formula	case	theory	remark	mean Bader charge of the interlayer's S atoms [e]	shortest S-Ru distance [Å]
hcp Ru(0001)–S–Ru(0001) junction with 3.5 S atoms per nm²	listed in order from bottom to top, close-packed rows aligned in plane	r²SCAN	an idealized interface	-0.59	2.31